Calculated properties

free-standing θ-Al2O3(010) slab (C2/m) with 10 cation layers, Miller indices referred to a 11.8 × 2.9 × 5.6 Å cell, 3 H2O adsorbed per 64 Å² surface cell on each side
functional: one-shot HSE06 on r2SCAN+rVV10 orbitals and geometries
remark: not checked against measurements; sensitive to the arrangement of H; the k-mesh can miss a band edge
χ (bulk CBM, two-surface average): 1.67 eV

freestanding (100)-oriented HfO2 thin film 6 cation layers thick, cut from the ferroelectric orthorhombic Pca2_1 phase, polar axis along c, each face with 1 × (2 N substituted for 3 O) per 25 Å² surface cell
functional: HSE06 on r2SCAN+rVV10 geometries
remark: not checked against measurements; the k-mesh can miss a band edge
χ (bulk CBM, two-surface average): 2.84 eV

isolated GeO2(001) slab of 8 cation planes built from the α-PbO2-like Pbcn phase, clean slab, indexed to a 4.3 × 5.3 × 4.8 Å bulk cell
functional: one-shot HSE06 on r2SCAN+rVV10 orbitals and geometries
remark: not checked against measurements; the k-mesh can miss a band edge
χ (bulk CBM, two-surface average): 5.99 eV

a free-standing (101) film of 6 cation layers cut from anatase (I41/amd) TiO2, 2×1 cell, bare, doped with 2 Sm for Ti and 1 O vacancy per 39 Å² cell, dopants in the outermost cation layer
functional: one-shot HSE06 on r2SCAN+rVV10 orbitals and geometries
remark: not checked against measurements; one-shot gaps come out too wide in this compound; the k-mesh can miss a band edge; 4f levels left out
E_vac − E_CBM at the surface near the dopants: 2.66 eV
χ (surface far from the dopants): 4.21 eV
calculated E_g (counting any surface states): 4.18 eV

a free-standing (101) film of 5 cation layers cut from polar orthorhombic (Pca21) ZrO2, polar axis c, bare
functional: HSE06 on r2SCAN+rVV10 geometries
remark: not checked against measurements; it may have no barrier to the lower form; only metastable; the k-mesh can miss a band edge
E_vac − E_CBM(bulk) at the positive polar face: 0.92 eV
electron affinity E_vac − E_C (bulk E_C, surface with negative bound polarization charge): 2.44 eV

free-standing Hf0.5Zr0.5O2 slab (parent phase: antipolar orthorhombic Pbca, orientation: (100), cation layers: 6), hkl for a, b, c = 10.0, 5.2, 5.1 Å, Hf and Zr on alternating planes, 1 units of 3 O exchanged for 2 N on each face, per 27 Å² cell
functional: one-shot HSE06 on r2SCAN+rVV10 orbitals and geometries
remark: not checked against measurements; the k-mesh can miss a band edge
EA (bulk band edge, higher-vacuum-level surface): 2.55 eV
bulk-referenced electron affinity (lower-vacuum-level side): 1.20 eV

a free-standing (110) film of 8 cation layers cut from cubic (fluorite, Fm-3m) CeO2, with 2 NH3 taken up on each face per 42 Å² cell
functional: r2SCAN+rVV10
remark: not checked against measurements; sensitive to the arrangement of H; the k-mesh can miss a band edge
χ (bulk CBM, two-surface average): 2.27 eV

wurtzite GaN (0001) slab model (space group P63mc, 7 cation layers, no substrate), 2×2 cell, adsorbates: OH⁻ (positive face) and H⁺ (negative face), coverage 3 per 35 Å² on each face
functional: r2SCAN+rVV10
remark: not checked against measurements; sensitive to the arrangement of H; the k-mesh can miss a band edge
E_vac − E_CBM(bulk) at the positive polar face: 2.90 eV
electron affinity E_vac − E_C (bulk E_C, surface with negative bound polarization charge): 1.94 eV

free-standing β-Ga2O3 (-201) slab (C2/m phase) with 4 cation layers, clean slab, indexed to a 12.2 × 3.0 × 5.8 Å bulk cell
functional: r2SCAN+rVV10
remark: not checked against measurements; the k-mesh can miss a band edge
χ (bulk CBM, two-surface average): 5.13 eV

I41/amd TiO2 (anatase) as a freestanding (101) slab 6 cation layers thick, (2×1) surface supercell, unpassivated, 1 Sr_Ti + 1 V_O per 39 Å², dopants in the top cation layer
functional: one-shot HSE06 on r2SCAN+rVV10 orbitals and geometries
remark: not checked against measurements; includes a lasting rearrangement of the host; one-shot gaps come out too wide in this compound; the k-mesh can miss a band edge
E_vac − E_CBM at the surface near the dopants: 2.21 eV
χ (surface far from the dopants): 4.24 eV
calculated E_g (counting any surface states): 4.12 eV

wurtzite AlN (0001) slab model (space group P63mc, 2 cation layers, no substrate), 2×2 cell, adsorbates: OH⁻ (positive face) and H⁺ (negative face), coverage 3 per 33 Å² on each face
functional: one-shot HSE06 on r2SCAN+rVV10 orbitals and geometries
remark: not checked against measurements; it may have no barrier to the lower form; sensitive to the arrangement of H; only metastable; the k-mesh can miss a band edge
E_vac − E_CBM(bulk) at the positive polar face: 1.93 eV
electron affinity E_vac − E_C (bulk E_C, surface with negative bound polarization charge): -0.19 eV